Compound	Space group	Method	Remark	ΔE$_{mix}$ vs. Fmmm La$_2$Ni$_3$Pd$_4$ and Fmmm La$_2$Ni$_3$Au$_4$ [meV/atom]
La-Ni-Pd-Au compound La$_2$Ni$_3$Pd$_3$Au	Cm	PBEsol	doubtful: the cell and its end members may not have kept one structure	-10.16